monoclinic NiAl$_{2}$ (space group C2/m, #12), (1 0 0) facet, 12.8-Å-thick slab by DFT (LDA) => vacuum work function 4.49 eV